Computed values

- Sc1 Se2, Zr replacing Sc in a sheet, 1 in 12: HSE06 ionization energy 6.15 eV
- K3NaAg2SbBi (Pm): SevenNet-l3i5 (machine-learned potential) bulk modulus 14 GPa